1. cubic ordered Ga$_{0.25}$Al$_{0.75}$P (space group #215), Br on the P site, an ordered alloy: HSE06 hybrid DFT distance between Br and its nearest neighbor Al in the +1 charge state 2.58 angstrom, bromine displacement from the lattice site in the +1 charge state 0.07 angstrom, distance between Br and its nearest neighbor Al in the 0 charge state 2.57 angstrom, bromine displacement from the lattice site in the 0 charge state 0.05 angstrom
2. the reaction SiH3Cl* → SiH2Cl* + H* on Si-terminated Mo3Si(110) precovered with 7.4 Br per nm², 1.35 nm² cell: r²SCAN+rVV10//rev-vdW-DF2 (remark: the same calculation in rev-vdW-DF2 missed its lab check on clean surfaces' barriers; the layer rearranges into a higher form than its reference, and a lower one may exist; it binds differently on the clean surface) change in apparent activation energy relative to the clean surface, both measured from the gas phase 2.09 eV
3. H:Si(100)-2×1 with both atoms of every dimer singly terminated, reaction Si-H* + GaEt3 → Si-Et* + GaHEt2 (ligand's swap with surface hydrogen), 1.18 nm² cell: HSE06-D3(BJ)//r²SCAN+rVV10 (remark: not checked against measurements) E$_{ads}$ before reaction (negative = bound) -0.76 eV, E(separated products) − E(separated reactants) -0.28 eV, E(separated products) − E(separated reactants) at the best site found -0.32 eV, reaction energy from isolated reactants to adsorbed products (before desorption) -0.81 eV, volatile by-product desorption energy 0.53 eV
4. the gas-phase protolysis SiH3Br + H2 → SiH4 + HBr: PW6B95-D3(BJ)//ωB97X-D3(BJ) molar reaction enthalpy Δ$_r$H at T = 298 K 73.3 kJ mol⁻¹
5. zircon (ZrSiO$_4$), O vacancy, charge +1, spin 1/2, about Cs symmetry, nucleus: Si with 3 O at 1.61 Å, with the most spin: PBEsol on HSE06 geometries (remark: this charge is never the stable one; the isotropic part lacks core polarization) Fermi-contact hyperfine coupling a for silicon-29 -459 MHz, ²⁹Si anisotropic hyperfine parameter b (with A∥ = a + 2b) -36.5 MHz
6. β-Si3N4(0001) with 6.0 Si-H and 6.0 NH per nm², one impact of a neutral 50 eV Ar atom, incident along the normal, on a line that passes 0.10 Å from H 0.6 Å above the top and 0.53 Å from N 0.2 Å below the top, slab at 0 K, depths below the host's highest atom, negative above it: r²SCAN molecular dynamics (remark: one trajectory, not a mean) kinetic energy (KE) of the substrate atoms at a simulation time of 0.8 fs 0.00 eV, kinetic energy (KE) of the substrate atoms at a simulation time of 5 fs 0.00 eV, kinetic energy (KE) of the substrate atoms at a simulation time of 9.2 fs 0.03 eV, kinetic energy (KE) of the substrate atoms at a simulation time of 13.4 fs 1.35 eV, kinetic energy (KE) of the substrate atoms at a simulation time of 16.6 fs 5.99 eV, kinetic energy (KE) of the substrate atoms at a simulation time of 18.1 fs 7.35 eV
7. cubic GaP (space group #216), silicon on the gallium sublattice at the P-core 90° Shockley partial dislocation, Burgers vector 1/6⟨112⟩, line along ⟨110⟩, glide plane (111), core structure: glide set, with the double-period reconstruction, one defect per 15.4 Å of line: r2SCAN meta-GGA (remark: this method missed its lab check in Si; includes the potential of a charged line, which depends on the cell) binding energy to the dislocation (positive = attractive) at a Fermi level 0.45 eV above the VBM 0.05 eV, binding energy to the dislocation (positive = attractive) at a Fermi level 1.15 eV above the VBM 1.10 eV
8. 4H-SiC, C vacancy adjacent to Sc on the Si site, on the hexagonal site of C and the quasi-cubic site of Si, net spin 0 μB at charge +1 and 1 μB at charge 0: HISS (remark: such values missed their lab check) vertical emission energy for radiative electron capture at charge state +1 1.32 eV, vertical optical ionization energy, electron to the conduction band, initial charge state 0 2.41 eV, vertical emission energy for radiative hole capture at charge state 0 1.27 eV, vertical photoionization energy for hole emission from charge state +1 2.36 eV
9. Ge(111):H with one H on every top-layer Ge atom, after uptake of 2.4 HCl per nm², reaction HCl(g) → HCl(surface, split or whole), 1.25 nm² cell: HSE06//r²SCAN+rVV10 (remark: r2SCAN+rVV10 missed its lab check on metals; a rebuilt layer, which a real surface needn't reach) mean reaction energy between zero coverage and this coverage -0.05 eV, mean differential reaction energy over the coverage step from 1.6 per nm² to this coverage -0.21 eV
10. aqueous etch step in which water breaks the Si-O bond of the Zr-silicate cluster SiF$_3$-OZr(OH)$_3$ with the aid of H$_3$PO$_4$, 3 further explicit waters, etchant at 1 mol/L, associative path: ωB97M-V/C-PCM//B3LYP-D4 (remark: this method missed its lab check; the change with temperature is unreliable; the metal has fewer neighbors than in many solids, so may react far more easily than its film; the metal may hold too few waters; forms with a further bridge, which can be much lower, were left out) log10 of the pseudo-first-order Eyring rate constant per bond in s⁻¹ at 80 °C and 1 mol/L etchant 7.4, log10 of the pseudo-first-order Eyring rate constant per bond in s⁻¹ at 160 °C and 1 mol/L etchant 8.4
11. O vacancy near the nitrided SiO$_2$/4H-SiC interface (polar faces), 0.6 Å into the amorphous SiO2 from interface 2, the C face, (000-1), of 4H-SiC against nitrided SiO2, total charge +1, reaction: among the atoms of Si-H-C, a step that breaks C-H and forms C-Si and O-H: HSE06 + transition-state theory with a kT/h prefactor (remark: one path at one site in one model; a more direct path may be much lower; the products have a lower arrangement; not checked against measurements) base-10 logarithm of the reverse rate constant (s⁻¹) including zero-point energy at 125 °C -9.7, base-10 logarithm of the reverse rate constant (s⁻¹) including zero-point energy at 400 °C -0.2
12. antiferrodistortive SrTiO$_3$, Tc on the Ti site, charge -1, spin 1, about C2h symmetry, nucleus: O with 1 Ti at 1.87 Å, 1 Tc at 2.01 Å and 2 Sr at 2.70 to 2.71 Å, 2.01 Å from the atom with the most spin, mean of 2 alike: HSE06 hybrid DFT (remark: some of the distortion may be the host's own) ¹⁷O HFC principal value A$_{ii}$ (lowest in magnitude) -2.04 MHz, ¹⁷O A-tensor eigenvalue of intermediate magnitude -2.59 MHz, ¹⁷O A-tensor eigenvalue of largest magnitude 4.70 MHz, core-polarization contribution to the ¹⁷O isotropic hyperfine coupling constant 2.96 MHz
13. amorphous ZrF4, reaction Zr(NH3)2* + 4 F* → Zr vacancy + ZrF4(NH3)2(g) at a top Zr atom (originally bonded to 6 F), 1.39 nm² cell: ωB97M-V//r²SCAN+rVV10 (remark: not checked against measurements; one site of one small amorphous model) energy change on desorption of the etch product 3.90 eV
14. bixbyite In$_2$O$_3$ (space group #206), N on the O site adjacent to Hf on the In site, charge 0, C1 symmetry, local vibrational mode: the only one: HSE06 at r²SCAN's lattice (remark: its lab check passed, but had no case like this) harmonic wavenumber ν̃ 718 1/cm
15. amorphous In-Zn oxide (In:Zn = 1:2), Zn atom (bonded to 4 O; to 5 O without the defect; 3.59 Å from the defect) at an O vacancy (charge +2; the missing O was bonded to 2 In and 2 Zn; nearest metals In at 2.4 Å, In at 2.4 Å, Zn at 2.5 Å, Zn at 2.5 Å and Zn at 2.8 Å): r2SCAN meta-GGA (remark: such values missed their lab check; a learned potential made the glass; includes a lasting rearrangement of the glass) zinc-67 quadrupolar coupling C_Q 15.7 MHz, electric field gradient asymmetry parameter 0.89
16. bilayer of GaSe-type GaInS2 (S-In-Ga-S from the bottom) on GaSe in AbbA CaaC stacking, sites lettered from the bottom, anions in capitals, strained to a common lattice: optB86b-vdW (remark: not checked against measurements) E$_{VBM}$ − E$_{vac}$ (top side) -5.602 eV, CB edge position vs. top vacuum level -4.497 eV
17. wurtzite AlN, Si on the Al site adjacent to Sc on the Al site, charge +1, atom: N with 1 Si at 1.75 Å, 2 Al at 1.91 to 1.93 Å and 1 Sc at 2.09 Å, 1.7 Å from the defect: HSE06 ΔSCF on r²SCAN geometries (remark: such values missed their lab check) N 1s core-level shift relative to the perfect crystal 0.85 eV
18. β-Ga$_2$O$_3$, N on the O site adjacent to Ca on the Ga site, charge +3, spin 1/2, on the O site with 3 Ga at a mean 1.91 Å and the Ga site with 6 O at a mean 2.00 Å, about C1 symmetry, nucleus: Ga with 3 O at 1.78 to 1.79 Å and 1 N at 2.24 Å, 2.24 Å from the atom with the most spin: PBEsol on HSE06 geometries ⁶⁹Ga quadrupolar coupling constant C$_Q$ 77.1 MHz, Voronoi spin population of the atom 0.005 electrons
19. amorphous In-Ga-Zn-O (In:Ga:Zn = 3:1:1), O atom (neighbours Ga at 1.86 Å (which has 4 O), In at 2.14 Å (6 O), Zn at 2.15 Å (5 O), In at 2.17 Å (6 O)), defect-free, quenched sample 8, 1 eV broadening, energy scale calibrated to ZnO's measured peak: LAK with a full core hole on r²SCAN geometries (remark: not checked against measurements; a learned potential made the glass) peak absorption cross section at the oxygen K edge (1st peak out of 3) 1.04 Mb, absolute height of the 2nd of 3 peaks in the oxygen K-edge absorption spectrum 1.00 Mb, maximum cross-section of the 3rd of 3 peaks in the O K-edge absorption spectrum 0.89 Mb
20. amorphous gallium zinc oxide with an atomic Ga:Zn ratio of 1:5, O atom (bonded to 2 Ga and 1 Zn at 1.84 to 1.95 Å), defect-free, quenched sample 7: r²SCAN with semicore states (remark: such values missed their lab check; a learned potential made the glass; the sign means little, as η is near 1) oxygen-17 quadrupolar coupling C_Q 4.86 MHz
21. isolated W adatom on Ru(0001) with 0.25 ML of W substituted into the surface layer: DFT (PBEsol) (remark: not checked against measurements; the added element's arrangement is assumed) ΔE$_{hop}$, easy direction 1.082 eV
22. Mo(110), with half a layer of O in threefold hollows (2×1), band of the skeletal bend at N bonded to two C and two Mo (mixed with the antisymmetric Mo-N stretch of N bonded to two C and two Mo; the lower in wavenumber of 2 such; one mode per cell) at the reacting site after the step SiMe3(NMe2) → SiMe3* + NMe2*, 1.1 nm² cell: DFT (PBEsol) (remark: such values missed their lab check in r2SCAN+rVV10; the product may have lower forms) band position (harmonic approximation) 448 1/cm
23. monoclinic ZrO$_2$, Mg on the Zr site adjacent to Hf on the Zr site, charge 0: r2SCAN meta-GGA QTAIM charge of a single O atom 1.3 Å away from the defect centre -1.38 e, QTAIM charge of a single O atom 1.4 Å away from the defect centre -1.38 e, QTAIM charge of a single O atom 2.4 Å away from the defect centre -1.30 e, average Bader charge of 2 O atoms 2.9 Å from the defect center (lower-valued of 2 types at that distance) -1.37 e, mean Bader charge on the 2 O atoms in the higher-valued of 2 groups at 2.9 Å from the defect centre -1.31 e, QTAIM charge of a single O atom 3.0 Å away from the defect centre -1.36 e
24. reaction RuCl4* + H* → RuCl3* + HCl* on Ru/Si-terminated CsCl-type RuSi(110) precovered with 12.3 H per nm², 0.97 nm² cell: harmonic transition-state theory on RPBE//rev-vdW-DF2 (remark: the surface itself rearranges; the layer rearranges into a higher form than its reference, and a lower one may exist; may be too fast, as any rise to the separated fragments isn't counted) log10 of the site-normalized forward rate constant in s⁻¹ at unit coverages, 200 °C 13.0, log10 of the site-normalized forward rate constant in s⁻¹ at unit coverages, 300 °C 13.1, log10 of the site-normalized forward rate constant in s⁻¹ at unit coverages, 400 °C 13.1